First-principles data

Compound, Space group, Theory, Result
In3SnBi2, C2/c, r²SCAN+rVV10, average atomic basin volume of indium from Bader analysis 26.9 Å³; average atomic basin volume of tin from Bader analysis 28.7 Å³; average atomic basin volume of bismuth from Bader analysis 32.4 Å³
monoclinic Ba2(ClO2)4·7H2O, #15, r²SCAN+rVV10, average atomic basin volume of barium from Bader analysis 23.4 Å³; average atomic basin volume of hydrogen from Bader analysis 1.8 Å³; average atomic basin volume of chlorine from Bader analysis 18.4 Å³; average atomic basin volume of oxygen from Bader analysis 15.8 Å³
tetragonal Ag6 O8 Se1 Si1, #141, r2SCAN meta-GGA, average atomic basin volume of silver from Bader analysis 18.0 Å³; average atomic basin volume of silicon from Bader analysis 2.8 Å³; average atomic basin volume of selenium from Bader analysis 8.0 Å³; average atomic basin volume of oxygen from Bader analysis 13.1 Å³
NaLiNbCl6, P-31c, r²SCAN+rVV10, average atomic basin volume of sodium from Bader analysis 9.2 Å³; average atomic basin volume of lithium from Bader analysis 3.5 Å³; average atomic basin volume of niobium from Bader analysis 12.1 Å³; average atomic basin volume of chlorine from Bader analysis 30.6 Å³
AuSc4SeS2, P2/m, r2SCAN meta-GGA, average atomic basin volume of gold from Bader analysis 31.0 Å³; average atomic basin volume of scandium from Bader analysis 11.0 Å³; average atomic basin volume of selenium from Bader analysis 28.6 Å³; average atomic basin volume of sulfur from Bader analysis 25.3 Å³
tetragonal Ba5 I4 Tl1, #87, r²SCAN+rVV10, average atomic basin volume of thallium from Bader analysis 64.4 Å³; average atomic basin volume of barium from Bader analysis 32.3 Å³; average atomic basin volume of iodine from Bader analysis 52.5 Å³
orthorhombic Ac2 H8 Mg1, #44, r2SCAN meta-GGA, average atomic basin volume of actinium from Bader analysis 22.8 Å³; average atomic basin volume of magnesium from Bader analysis 6.3 Å³; average atomic basin volume of hydrogen from Bader analysis 10.0 Å³
orthorhombic Cs2 Np1 O5 Rb1, #71, r2SCAN meta-GGA, average atomic basin volume of cesium from Bader analysis 34.8 Å³; average atomic basin volume of rubidium from Bader analysis 27.8 Å³; average atomic basin volume of neptunium from Bader analysis 13.1 Å³; average atomic basin volume of oxygen from Bader analysis 16.4 Å³
PbZn2F6, P-31m, r2SCAN meta-GGA, average atomic basin volume of lead from Bader analysis 22.3 Å³; average atomic basin volume of zinc from Bader analysis 8.6 Å³; average atomic basin volume of fluorine from Bader analysis 15.0 Å³
rhombohedral F1 H1 Na2, #166, r2SCAN meta-GGA, average atomic basin volume of sodium from Bader analysis 8.7 Å³; average atomic basin volume of hydrogen from Bader analysis 16.5 Å³; average atomic basin volume of fluorine from Bader analysis 17.3 Å³
orthorhombic Ti5 Zn1, #65, r2SCAN meta-GGA, average atomic basin volume of titanium from Bader analysis 15.2 Å³; average atomic basin volume of zinc from Bader analysis 22.7 Å³
monoclinic Cu4 K2 Se9 Y4, #12, r2SCAN meta-GGA, average atomic basin volume of potassium from Bader analysis 20.7 Å³; average atomic basin volume of yttrium from Bader analysis 15.0 Å³; average atomic basin volume of copper from Bader analysis 14.8 Å³; average atomic basin volume of selenium from Bader analysis 32.6 Å³
monoclinic Cl4 Cs1 Mn1 Na1, #11, r²SCAN+U+rVV10, average atomic basin volume of cesium from Bader analysis 38.0 Å³; average atomic basin volume of sodium from Bader analysis 10.0 Å³; average atomic basin volume of manganese from Bader analysis 13.4 Å³; average atomic basin volume of chlorine from Bader analysis 35.3 Å³
monoclinic Na1 Pu2 Se6 Tl3, #12, r²SCAN+rVV10, average atomic basin volume of sodium from Bader analysis 9.7 Å³; average atomic basin volume of thallium from Bader analysis 30.5 Å³; average atomic basin volume of plutonium from Bader analysis 20.2 Å³; average atomic basin volume of selenium from Bader analysis 33.9 Å³
tetragonal B2 Cr1 Ir5 Mg2, #127, r2SCAN meta-GGA, average atomic basin volume of magnesium from Bader analysis 5.1 Å³; average atomic basin volume of chromium from Bader analysis 9.2 Å³; average atomic basin volume of iridium from Bader analysis 19.5 Å³; average atomic basin volume of boron from Bader analysis 6.3 Å³
monoclinic O9 Sr3 V2 Zr1, #5, r²SCAN+U, average atomic basin volume of strontium from Bader analysis 15.9 Å³; average atomic basin volume of zirconium from Bader analysis 9.5 Å³; average atomic basin volume of vanadium from Bader analysis 6.7 Å³; average atomic basin volume of oxygen from Bader analysis 12.8 Å³
CaYSc, C2/m, r2SCAN meta-GGA, average atomic basin volume of calcium from Bader analysis 21.0 Å³; average atomic basin volume of yttrium from Bader analysis 38.2 Å³; average atomic basin volume of scandium from Bader analysis 36.0 Å³
La2OS2, Ibam, r2SCAN meta-GGA, average atomic basin volume of lanthanum from Bader analysis 20.4 Å³; average atomic basin volume of oxygen from Bader analysis 12.5 Å³; average atomic basin volume of sulfur from Bader analysis 29.9 Å³
monoclinic P1 Sc4 Si1 Te2, #10, r2SCAN meta-GGA, average atomic basin volume of scandium from Bader analysis 11.7 Å³; average atomic basin volume of silicon from Bader analysis 31.1 Å³; average atomic basin volume of phosphorus from Bader analysis 29.6 Å³; average atomic basin volume of tellurium from Bader analysis 36.4 Å³
MgCd2ZnO4, Imma, r2SCAN meta-GGA, average atomic basin volume of magnesium from Bader analysis 4.8 Å³; average atomic basin volume of cadmium from Bader analysis 13.3 Å³; average atomic basin volume of zinc from Bader analysis 9.0 Å³; average atomic basin volume of oxygen from Bader analysis 12.4 Å³
monoclinic Cu1 La2 O6 Ti1, #14, r²SCAN+U, average atomic basin volume of lanthanum from Bader analysis 17.5 Å³; average atomic basin volume of copper from Bader analysis 8.7 Å³; average atomic basin volume of titanium from Bader analysis 6.6 Å³; average atomic basin volume of oxygen from Bader analysis 12.2 Å³
Ba4AgN, P21/c, r2SCAN meta-GGA, average atomic basin volume of barium from Bader analysis 46.8 Å³; average atomic basin volume of silver from Bader analysis 46.9 Å³; average atomic basin volume of nitrogen from Bader analysis 23.7 Å³
hexagonal Cu1 Sc1 Sn1, #186, r2SCAN meta-GGA, average atomic basin volume of scandium from Bader analysis 12.0 Å³; average atomic basin volume of copper from Bader analysis 17.8 Å³; average atomic basin volume of tin from Bader analysis 27.5 Å³
tetragonal Au4 Mg4 Pd5, #87, r2SCAN meta-GGA, average atomic basin volume of magnesium from Bader analysis 5.5 Å³; average atomic basin volume of palladium from Bader analysis 19.7 Å³; average atomic basin volume of gold from Bader analysis 22.4 Å³
orthorhombic Al4 Au1 Ca2 Pd1, #38, r2SCAN meta-GGA, average atomic basin volume of calcium from Bader analysis 14.0 Å³; average atomic basin volume of palladium from Bader analysis 33.2 Å³; average atomic basin volume of gold from Bader analysis 36.6 Å³; average atomic basin volume of aluminum from Bader analysis 15.7 Å³
orthorhombic Ba3 S4 Sn1 Te1, #63, r²SCAN+rVV10, average atomic basin volume of barium from Bader analysis 27.9 Å³; average atomic basin volume of tin from Bader analysis 16.6 Å³; average atomic basin volume of tellurium from Bader analysis 53.0 Å³; average atomic basin volume of sulfur from Bader analysis 31.9 Å³
trigonal Cu2 P2 Ti1, #164, r2SCAN meta-GGA, average atomic basin volume of titanium from Bader analysis 9.9 Å³; average atomic basin volume of copper from Bader analysis 11.8 Å³; average atomic basin volume of phosphorus from Bader analysis 18.9 Å³
tetragonal Ga3 La1 Mg1, #119, r2SCAN meta-GGA, average atomic basin volume of lanthanum from Bader analysis 24.3 Å³; average atomic basin volume of magnesium from Bader analysis 6.7 Å³; average atomic basin volume of gallium from Bader analysis 25.0 Å³
Ba3Sb2O7, I4/mmm, r2SCAN meta-GGA, average atomic basin volume of barium from Bader analysis 24.0 Å³; average atomic basin volume of antimony from Bader analysis 11.6 Å³; average atomic basin volume of oxygen from Bader analysis 14.6 Å³
orthorhombic Cd1 O6 Pa2, #71, r2SCAN meta-GGA, average atomic basin volume of cadmium from Bader analysis 13.6 Å³; average atomic basin volume of protactinium from Bader analysis 15.0 Å³; average atomic basin volume of oxygen from Bader analysis 12.2 Å³
hexagonal Bi3 Sb3 Y10, #189, r²SCAN+rVV10, average atomic basin volume of yttrium from Bader analysis 20.4 Å³; average atomic basin volume of bismuth from Bader analysis 40.9 Å³; average atomic basin volume of antimony from Bader analysis 40.4 Å³
monoclinic In1 S4 Zr2, #10, r²SCAN+rVV10, average atomic basin volume of indium from Bader analysis 30.0 Å³; average atomic basin volume of zirconium from Bader analysis 12.6 Å³; average atomic basin volume of sulfur from Bader analysis 28.4 Å³